β-Si3N4(0001) covered with NH2 (6.0 nm⁻²) and NH (6.0 nm⁻²), band of the symmetric N-H stretch of weakly hydrogen-bonded NH2 bonded to Si (5 modes per cell) at the reacting site before the step Mo(CO)6 → Mo(CO)5* + CO, supercell cross-section 1.5 nm² by rev-vdW-DF2 (remark: not checked against measurements) -> infrared intensity (per cell, field normal to the surface) 0.2 km/mol